DFT results

BiSnSiPS6 in R3 by r2SCAN → formation energy -0.46 eV per atom
stannite-type Cu2CdSiTe4 by HSE06 → formation energy -0.31 eV per atom
WC-type NbN in P-6m2 by r2SCAN → formation energy -1.33 eV per atom [experimental value: NbN (phase not stated): formation enthalpy = -236.4 kJ/mol (298.15 K)]
MgGa2SiN4 in Pmn21 by r2SCAN → formation energy -1.00 eV per atom
Ti2Nb3W5Si8N22 in P-6m2 by r2SCAN → formation energy -1.16 eV per atom
Tl3AsSe3 in P213 by r2SCAN+rVV10 → formation energy -0.37 eV per atom
Be3SiO5 in P2_1, No. 4 by r2SCAN → formation energy -2.93 eV per atom
RbAgCdTe2 in Pnma by HSE06+D3 → formation energy -0.65 eV per atom
TaNb2VIr4Ge4 in Pmm2, No. 25 by r2SCAN → formation energy -0.67 eV per atom
K3MoO4 in P-1, No. 2 by r2SCAN+U → formation energy -1.99 eV per atom
WReRu in Cmcm by r2SCAN → formation energy 0.07 eV per atom
ScWB4 in Pbam by r2SCAN → formation energy -0.61 eV per atom
ordered SnSe0.75S0.25 in Pm, No. 6 by r2SCAN+rVV10 → formation energy -0.49 eV per atom
V2Ir2Ge9 in Imm2 by HSE06 → formation energy -0.22 eV per atom
Li4Cu2O in P4/nmm, No. 129 by r2SCAN → formation energy -0.75 eV per atom
karrooite (magnesium dititanate) by r2SCAN → formation energy -3.29 eV per atom [experimental value: formation enthalpy = -2509.3 kJ/mol (298 K, solution calorimetry)]
BaSn2Te2Se in I4/mmm, No. 139 by r2SCAN+rVV10 → formation energy -0.94 eV per atom
Ba3Mo4O12 in Im-3m, No. 229 by r2SCAN+rVV10 → formation energy -2.61 eV per atom
TlCuO in R-3c by r2SCAN+U → formation energy -0.58 eV per atom
GeSi2O6 in P4_32_12, No. 96 by r2SCAN → formation energy -2.58 eV per atom
MgMnS2 in P-4m2, No. 115 by r2SCAN → formation energy -1.38 eV per atom
YIr(BO3)2 in R-3 by HSE06 → formation energy -2.38 eV per atom
PbY4Si3O13 in P6_3, No. 173 by r2SCAN → formation energy -3.34 eV per atom
Li2SnWN4 in Pmn2_1, No. 31 by r2SCAN → formation energy -0.53 eV per atom